{"compound": "BaPd2PAs", "space_group": "P4/mmm, #123", "system": "+2% biaxial strain in the (001) plane", "method": "PBEsol", "elastic strain energy [meV atom⁻¹]": 6.101, "direction-averaged in-plane stress σ_ip (positive for tension) [GPa]": 2.607}
{"compound": "Fe8Co7Ni", "space_group": "P4/mmm, #123", "system": "-1% biaxial strain in the (001) plane", "method": "EAM (force field)", "elastic strain energy [meV atom⁻¹]": 0.818, "direction-averaged in-plane stress σ_ip (positive for tension) [GPa]": -1.146}
{"compound": "GeSi2O6", "space_group": "C222", "system": "-2.25% uniaxial strain along [001], other dimensions held", "method": "LDA", "elastic strain energy [meV atom⁻¹]": 4.481, "uniaxial stress (tension positive) [GPa]": -3.791}
{"compound": "FeCo3PtNi3", "space_group": "P-4m2, #115", "system": "+1.6% uniaxial strain along [001]", "method": "MACE-MPA-0 (machine-learned potential)", "elastic strain energy [meV atom⁻¹]": 1.667, "uniaxial stress (tension positive) [GPa]": 2.871}
{"compound": "B2 iron monoaluminide", "system": "+1.6% biaxial strain in the (001) plane, other dimensions held", "method": "EAM (force field)", "elastic strain energy [meV atom⁻¹]": 3.382, "direction-averaged in-plane stress σ_ip (positive for tension) [GPa]": 2.359}
{"compound": "AlBNP", "space_group": "P-6m2", "system": "+1% uniaxial strain along [11-20]", "method": "PBE+D3(BJ)", "elastic strain energy [meV atom⁻¹]": 1.638, "uniaxial stress (tension positive) [GPa]": 3.797}
{"compound": "Ba2TiSnO6", "space_group": "P4/mmm, #123", "system": "-1% biaxial strain in the (110) plane", "method": "rigid-ion Morse (force field)", "elastic strain energy [meV atom⁻¹]": 2.152, "direction-averaged in-plane stress σ_ip (positive for tension) [GPa]": -2.609}
{"compound": "TiW", "space_group": "Pm-3m, #221", "system": "-1% biaxial strain in the (001) plane", "method": "PET-OMAD-S (machine-learned potential)", "elastic strain energy [meV atom⁻¹]": 1.111, "direction-averaged in-plane stress σ_ip (positive for tension) [GPa]": -1.245}
{"compound": "SnSi2C3", "space_group": "I-4m2, #119", "system": "+2.4% biaxial strain in the (001) plane, other dimensions held", "method": "PBEsol", "remark": "doubtful", "elastic strain energy [meV atom⁻¹]": 17.91}
{"compound": "WMoO6", "space_group": "P4/n", "system": "+1.5% biaxial strain in the (001) plane, other dimensions held", "method": "TPSS", "elastic strain energy [meV atom⁻¹]": 1.305, "direction-averaged in-plane stress σ_ip (positive for tension) [GPa]": 2.978}
{"compound": "ScInO3", "space_group": "R3c", "system": "-4.5% biaxial strain in the (0001) plane", "method": "PBE", "elastic strain energy [meV atom⁻¹]": 52.30, "direction-averaged in-plane stress σ_ip (positive for tension) [GPa]": -15.23}
{"compound": "PbGeO3", "space_group": "Pm-3m", "system": "-2% uniaxial strain along [001]", "method": "SCAN", "elastic strain energy [meV atom⁻¹]": 3.747, "uniaxial stress (tension positive) [GPa]": -5.269}
{"compound": "FePtPdNi", "space_group": "R3m", "system": "-1% biaxial strain in the (10-10) plane", "method": "PET-OMat-S (machine-learned potential)", "elastic strain energy [meV atom⁻¹]": 2.583, "direction-averaged in-plane stress σ_ip (positive for tension) [GPa]": -3.072}
{"compound": "27R-carborundum", "system": "+1.5% uniaxial strain along [0001]", "method": "PBEsol", "elastic strain energy [meV atom⁻¹]": 3.798, "uniaxial stress (tension positive) [GPa]": 7.795}
{"compound": "cubic Rb3Bi", "system": "+1.6% uniaxial strain along [110]", "method": "PBEsol", "elastic strain energy [meV atom⁻¹]": 0.408, "uniaxial stress (tension positive) [GPa]": 0.197}
{"compound": "Fe3Co2Pd2", "space_group": "R3m", "system": "-1.2% uniaxial strain along [0001]", "method": "EAM (force field)", "elastic strain energy [meV atom⁻¹]": 1.230, "uniaxial stress (tension positive) [GPa]": -2.583}
{"compound": "W6MoN7", "space_group": "P-6m2, #187", "system": "+3% biaxial strain in the (11-20) plane", "method": "CHGNet 0.3.0 (machine-learned potential)", "elastic strain energy [meV atom⁻¹]": 20.32, "direction-averaged in-plane stress σ_ip (positive for tension) [GPa]": 9.141}
{"compound": "Ta2NbVO10", "space_group": "Pm, #6", "system": "+2% biaxial strain in the (100) plane, other dimensions held", "method": "r2SCAN", "elastic strain energy [meV atom⁻¹]": 15.29, "direction-averaged in-plane stress σ_ip (positive for tension) [GPa]": 9.116}
{"compound": "famatinite Cu3SbS4", "system": "-0.75% biaxial strain in the (001) plane", "method": "PBEsol", "elastic strain energy [meV atom⁻¹]": 0.582, "direction-averaged in-plane stress σ_ip (positive for tension) [GPa]": -0.599}
{"compound": "ordered In0.5Ga0.5P0.5As0.5", "space_group": "R3m, #160", "system": "+0.5% biaxial strain in the (0001) plane", "method": "PBE", "elastic strain energy [meV atom⁻¹]": 0.462, "direction-averaged in-plane stress σ_ip (positive for tension) [GPa]": 0.648}
{"compound": "SrPbNb2O6", "space_group": "P4/mmm", "system": "-1% uniaxial strain along [001]", "method": "PET-MAD-S 1.6 (machine-learned potential)", "elastic strain energy [meV atom⁻¹]": 1.284, "uniaxial stress (tension positive) [GPa]": -3.197}
{"compound": "germanium(IV) sulfide", "system": "2D slab, +0.8% biaxial strain in its plane", "method": "PBE", "elastic strain energy [meV atom⁻¹]": 0.749, "average in-plane stress (tensile positive) [N/m]": 0.556}
{"compound": "Ti3SiO8", "space_group": "Cmmm, #65", "system": "+3.6% shear strain between [010] and [100]", "method": "rigid-ion Morse (force field)", "elastic strain energy [meV atom⁻¹]": 4.402, "τ_shear [GPa]": 3.946}
{"compound": "In2BSb3", "space_group": "P-3m1", "system": "+2% biaxial strain in the (11-20) plane, other dimensions held", "method": "r2SCAN", "remark": "doubtful", "elastic strain energy [meV atom⁻¹]": 5.650}